monoclinic AlNbO4 [C2/m, monoclinic], +2% biaxial strain in the (001) plane by revPBE0 -> computed direct gap Eg,dir 6.108 eV
ordered Ba0.5Sr0.5Pb2Te3 [C2/m, monoclinic], -3.6% uniaxial strain along [010], other dimensions held by r2SCAN -> computed direct gap Eg,dir 1.534 eV